Calculated properties

Within DFT (r2SCAN), a single F-for-O substitution in amorphous-phase In2O3 (4-fold O site, pre-defect In–O distances 2.06/2.13/2.21/2.44 Å) (remark: a learned potential made the glass; not checked against measurements; one site in one model) is found to have an incorporation energy of ½F2 into the O vacancy (initial charge 0, final charge +1, Fermi energy at the CBM, negative if exothermic) of -4.74 eV.

Within DFT (r2SCAN), Cl_O in amorphous Ga-Zn oxide (Ga:Zn = 2:1) (O site, originally CN = 3 with r(O–Ga) = 1.86, 1.92, 2.02 Å) (remark: a learned potential made the glass; not checked against measurements; one site in one model) is found to have an incorporation energy of ½Cl2 into the O vacancy (initial charge 0, final charge +1, Fermi energy at the CBM, negative if exothermic) of -2.25 eV and an incorporation energy of ½Cl2 into the O vacancy (initial charge +2, final charge +1, Fermi energy at the CBM, negative if exothermic) of -2.07 eV.

F_O in amorphous In-Zn oxide (In:Zn = 5:1) (averaged over sites) was studied in HSE06 (relaxed in HSE06) (remark: a learned potential made the glass; not checked against measurements; the sites that gave a value needn't be typical), where its incorporation energy of ½F2 into the O vacancy (initial charge +2, final charge +1, Fermi energy at the CBM, negative if exothermic) equals -3.91 eV and its incorporation energy of ½F2 into the O vacancy (initial charge 0, final charge +1, Fermi energy at the CBM, negative if exothermic) equals -4.99 eV.

fluorine incorporated in place of oxygen in an amorphous oxide of In, Ga and Zn in the atomic ratio 5:1:3 (on O site, pre-defect bond distances to Ga/Zn/Zn = 1.85/1.94/1.95 Å) was studied in HISS (remark: a learned potential made the glass; not checked against measurements; one site in one model), where its incorporation energy of ½F2 into the O vacancy (initial charge 0, final charge +1, Fermi energy at the CBM, negative if exothermic) equals -4.60 eV and its incorporation energy of ½F2 into the O vacancy (initial charge +2, final charge +1, Fermi energy at the CBM, negative if exothermic) equals -4.90 eV.

Within hybrid DFT (HSE06), the O-site N dopant in a-InGaZnO4 (270 K/ps quench) (host O site with Ga/Zn/Zn/In neighbours originally at 1.84/1.98/2.15/2.20 Å) (remark: a learned potential made the glass; not checked against measurements, and a related check on crystals missed; one site in one model) is found to have an incorporation energy of ½N2 into the O vacancy (initial charge 0, final charge -1, Fermi energy at the CBM, negative if exothermic) of -0.15 eV and an incorporation energy of ½N2 into the O vacancy (initial charge +2, final charge -1, Fermi energy at the CBM, negative if exothermic) of -0.95 eV.

chlorine incorporated in place of oxygen in an amorphous oxide of In, Ga and Zn in the atomic ratio 10:1:1 (averaged over sites) was studied in hybrid DFT (HSE06) (remark: a learned potential made the glass; not checked against measurements; the sites that gave a value needn't be typical), where its incorporation energy of ½Cl2 into the O vacancy (initial charge 0, final charge +1, Fermi energy at the CBM, negative if exothermic) equals -1.77 eV and its incorporation energy of ½Cl2 into the O vacancy (initial charge +2, final charge +1, Fermi energy at the CBM, negative if exothermic) equals -1.40 eV.

F_O in amorphous Ga-Zn oxide (Ga:Zn = 1:2) (O site with d(O–Ga) = 1.87 Å and d(O–Zn) = 1.99, 2.20, 2.21 Å in the defect-free cell) was studied in hybrid DFT (HSE06) (remark: a learned potential made the glass; not checked against measurements; one site in one model), where its incorporation energy of ½F2 into the O vacancy (initial charge 0, final charge +1, Fermi energy at the CBM, negative if exothermic) equals -3.76 eV and its incorporation energy of ½F2 into the O vacancy (initial charge +2, final charge +1, Fermi energy at the CBM, negative if exothermic) equals -5.03 eV.

Within DD-PBE0, F_O in amorphous In-Zn oxide (In:Zn = 2:1) (averaged over sites) (remark: a learned potential made the glass; not checked against measurements; the sites that gave a value needn't be typical) is found to have an incorporation energy of ½F2 into the O vacancy (initial charge 0, final charge +1, Fermi energy at the CBM, negative if exothermic) of -4.42 eV.

Within hybrid DFT (HSE06), fluorine incorporated in place of oxygen in an amorphous oxide of In, Ga and Zn in the atomic ratio 5:1:6 (where the host O had bonds of 1.90, 1.97, 2.11 and 2.12 Å to Ga, Zn, In and Zn, respectively) (remark: a learned potential made the glass; not checked against measurements; one site in one model) is found to have an incorporation energy of ½F2 into the O vacancy (initial charge 0, final charge +1, Fermi energy at the CBM, negative if exothermic) of -4.79 eV and an incorporation energy of ½F2 into the O vacancy (initial charge +2, final charge +1, Fermi energy at the CBM, negative if exothermic) of -4.21 eV.

a single N-for-O substitution in amorphous-phase Ga2O3 (O site, originally CN = 3 with r(O–Ga) = 1.79, 1.86, 1.98 Å) was studied in DD-PBE0 (remark: a learned potential made the glass; not checked against measurements, and a related check on crystals missed; one site in one model), where its incorporation energy of ½N2 into the O vacancy (initial charge 0, final charge -1, Fermi energy at the CBM, negative if exothermic) equals -0.85 eV and its incorporation energy of ½N2 into the O vacancy (initial charge +2, final charge -1, Fermi energy at the CBM, negative if exothermic) equals -4.54 eV.

fluorine incorporated in place of oxygen in an amorphous oxide of In, Ga and Zn in the atomic ratio 4:1:1 (O site with d(O–Ga) = 2.07 Å and d(O–In) = 2.18, 2.19, 2.20 Å in the defect-free cell) was studied in hybrid DFT (HSE06) (remark: a learned potential made the glass; not checked against measurements; one site in one model), where its incorporation energy of ½F2 into the O vacancy (initial charge +2, final charge +1, Fermi energy at the CBM, negative if exothermic) equals -4.15 eV.

F_O in amorphous In-Ga oxide (In:Ga = 1:1) (on O site, pre-defect bond distances to Ga/In/In = 1.83/2.09/2.10 Å) was studied in hybrid DFT (HSE06) (remark: a learned potential made the glass; not checked against measurements; one site in one model), where its incorporation energy of ½F2 into the O vacancy (initial charge 0, final charge +1, Fermi energy at the CBM, negative if exothermic) equals -4.47 eV and its incorporation energy of ½F2 into the O vacancy (initial charge +2, final charge +1, Fermi energy at the CBM, negative if exothermic) equals -3.84 eV.

fluorine incorporated in place of oxygen in an amorphous oxide of In, Ga and Zn in the atomic ratio 3:1:2 (O site, first coordination shell in the undefected structure: 2 Zn (1.93, 1.94 Å) + 1 In (2.05 Å)) was studied in DD-PBE0 (remark: a learned potential made the glass; not checked against measurements; one site in one model), where its incorporation energy of ½F2 into the O vacancy (initial charge 0, final charge +1, Fermi energy at the CBM, negative if exothermic) equals -4.05 eV and its incorporation energy of ½F2 into the O vacancy (initial charge +2, final charge +1, Fermi energy at the CBM, negative if exothermic) equals -4.93 eV.

N_O in amorphous In-Ga oxide (In:Ga = 3:1) (O site, first coordination shell in the undefected structure: 2 Ga (1.93, 1.93 Å) + 1 In (2.13 Å)) was studied in DFT (r2SCAN) (remark: a learned potential made the glass; not checked against measurements, and a related check on crystals missed; one site in one model), where its incorporation energy of ½N2 into the O vacancy (initial charge 0, final charge -1, Fermi energy at the CBM, negative if exothermic) equals 0.77 eV and its incorporation energy of ½N2 into the O vacancy (initial charge +2, final charge -1, Fermi energy at the CBM, negative if exothermic) equals 1.98 eV.

fluorine incorporated in place of oxygen in an amorphous oxide of In, Ga and Zn in the atomic ratio 1:3:2 (averaged over sites) was studied in DD-PBE0 (remark: a learned potential made the glass; not checked against measurements), where its incorporation energy of ½F2 into the O vacancy (initial charge 0, final charge +1, Fermi energy at the CBM, negative if exothermic) equals -3.48 eV and its incorporation energy of ½F2 into the O vacancy (initial charge +2, final charge +1, Fermi energy at the CBM, negative if exothermic) equals -5.15 eV.

Within HISS, N on O's site in amorphous In-Ga-Zn oxide (In:Ga:Zn = 3:1:1) (at an O site originally bonded to Zn at 2.00 Å, Zn at 2.06 Å, In at 2.12 Å, In at 2.21 Å) (remark: a learned potential made the glass; not checked against measurements, and a related check on crystals missed; one site in one model) is found to have an incorporation energy of ½N2 into the O vacancy (initial charge 0, final charge -1, Fermi energy at the CBM, negative if exothermic) of -0.41 eV and an incorporation energy of ½N2 into the O vacancy (initial charge +2, final charge -1, Fermi energy at the CBM, negative if exothermic) of -0.59 eV.

chlorine incorporated in place of oxygen in an amorphous oxide of In, Ga and Zn in the atomic ratio 3:2:1 (O site, first coordination shell in the undefected structure: 2 Ga (1.86, 1.95 Å) + 1 In (2.15 Å)) was studied in HISS (remark: a learned potential made the glass; not checked against measurements; one site in one model; includes a lasting rearrangement of the glass), where its incorporation energy of ½Cl2 into the O vacancy (initial charge 0, final charge +1, Fermi energy at the CBM, negative if exothermic) equals -3.21 eV and its incorporation energy of ½Cl2 into the O vacancy (initial charge +2, final charge +1, Fermi energy at the CBM, negative if exothermic) equals -2.94 eV.

Within DD-PBE0, Cl on O's site in amorphous In-Ga oxide (In:Ga = 1:2) (at an O site originally bonded to Ga at 1.94 Å, Ga at 1.97 Å, In at 2.19 Å) (remark: a learned potential made the glass; not checked against measurements; one site in one model) is found to have an incorporation energy of ½Cl2 into the O vacancy (initial charge 0, final charge +1, Fermi energy at the CBM, negative if exothermic) of -2.05 eV and an incorporation energy of ½Cl2 into the O vacancy (initial charge +2, final charge +1, Fermi energy at the CBM, negative if exothermic) of -2.21 eV.

Within HSE06 (relaxed in HSE06), N on O's site in amorphous In-Zn oxide (In:Zn = 1:5) (at an O site originally bonded to Zn at 1.96 Å, Zn at 1.98 Å, Zn at 2.00 Å, In at 2.23 Å) (remark: a learned potential made the glass; not checked against measurements, and a related check on crystals missed; one site in one model) is found to have an incorporation energy of ½N2 into the O vacancy (initial charge 0, final charge -1, Fermi energy at the CBM, negative if exothermic) of 0.50 eV and an incorporation energy of ½N2 into the O vacancy (initial charge +2, final charge -1, Fermi energy at the CBM, negative if exothermic) of 0.28 eV.

F_O in amorphous In-Ga oxide (In:Ga = 2:1) (O site, first coordination shell in the undefected structure: 2 Ga (1.92, 1.94 Å) + 1 In (2.06 Å)) was studied in DFT (r2SCAN) (remark: a learned potential made the glass; not checked against measurements; one site in one model; includes a lasting rearrangement of the glass), where its incorporation energy of ½F2 into the O vacancy (initial charge 0, final charge +1, Fermi energy at the CBM, negative if exothermic) equals -4.97 eV and its incorporation energy of ½F2 into the O vacancy (initial charge +2, final charge +1, Fermi energy at the CBM, negative if exothermic) equals -3.51 eV.

Within DFT (r2SCAN), fluorine incorporated in place of oxygen in an amorphous oxide of In, Ga and Zn in the atomic ratio 1:3:6 (4-fold O site, pre-defect Zn–O distances 1.93/1.98/2.00/2.11 Å) (remark: a learned potential made the glass; not checked against measurements; one site in one model) is found to have an incorporation energy of ½F2 into the O vacancy (initial charge 0, final charge +1, Fermi energy at the CBM, negative if exothermic) of -4.58 eV and an incorporation energy of ½F2 into the O vacancy (initial charge +2, final charge +1, Fermi energy at the CBM, negative if exothermic) of -5.19 eV.

nitrogen incorporated in place of oxygen in an amorphous oxide of In, Ga and Zn in the atomic ratio 4:2:3 (averaged over sites) was studied in DD-PBE0 (remark: a learned potential made the glass; not checked against measurements, and a related check on crystals missed; the sites that gave a value needn't be typical), where its incorporation energy of ½N2 into the O vacancy (initial charge +2, final charge -1, Fermi energy at the CBM, negative if exothermic) equals -0.48 eV.

Within hybrid DFT (HSE06), nitrogen incorporated in place of oxygen in an amorphous oxide of In, Ga and Zn in the atomic ratio 1:4:1 (O site, originally CN = 3 with r(O–Ga) = 1.85, 1.91, 2.01 Å) (remark: a learned potential made the glass; not checked against measurements, and a related check on crystals missed; one site in one model) is found to have an incorporation energy of ½N2 into the O vacancy (initial charge 0, final charge -1, Fermi energy at the CBM, negative if exothermic) of -0.27 eV and an incorporation energy of ½N2 into the O vacancy (initial charge +2, final charge -1, Fermi energy at the CBM, negative if exothermic) of -0.30 eV.

Within hybrid DFT (HSE06), fluorine incorporated in place of oxygen in an amorphous oxide of In, Ga and Zn in the atomic ratio 1:1:4 (at an O site with original Ga–O bonds of 1.84 and 1.88 Å and Zn–O bonds of 2.02 and 2.25 Å) (remark: a learned potential made the glass; not checked against measurements; one site in one model; includes a lasting rearrangement of the glass) is found to have an incorporation energy of ½F2 into the O vacancy (initial charge 0, final charge +1, Fermi energy at the CBM, negative if exothermic) of -4.40 eV and an incorporation energy of ½F2 into the O vacancy (initial charge +2, final charge +1, Fermi energy at the CBM, negative if exothermic) of -4.67 eV.